First-principles data

| compound | system | theory | remark | quadrupole coupling C_Q of ¹⁷O [MHz] | field-gradient asymmetry η |
|---|---|---|---|---|---|
| low-density amorphous structure of InGaZnO4 at 4.75 grams per cubic centimetre | O atom (bonded to 1 Ga and 2 Zn; 3.80 Å from the defect) at an O vacancy holding two H (charge +2; as one H on metal and a hydroxyl; the missing O was bonded to 2 In and 1 Ga; nearest metals Ga at 1.7 Å, In at 2.0 Å, In at 2.4 Å, Ga at 3.3 Å and Zn at 3.8 Å) | DFT (r2SCAN) | such values missed their lab check; a learned potential made the glass; the sign means little, as η is near 1 | -3.84 | 0.99 |